With r2SCAN+U, we obtain for Na₂CoCl₄ (sodium tetrachlorocobaltate) (space group Pnma, orthorhombic) a m*h,∥c of 4.5 m_e and a hole effective mass along b of 34 m_e.
With r2SCAN+U+rVV10, we obtain for Mg₅MnCl₁₂ (space group C2/m, monoclinic) an effective mass of holes in the a direction of 12 m_e and a hole effective mass along b of 12 m_e.
With r2SCAN+rVV10, we obtain for Ra2HfSe2S2 (space group I4/mmm) a mh (∥ ab) of 3.0 m_e and a m*h,∥c of 0.42 m_e.
With r2SCAN+rVV10, we obtain for C₁₂H₁₃NO₃S (space group P2₁, monoclinic) an effective mass of holes in the a direction of 9.5 m_e and a hole effective mass along b of 31 m_e.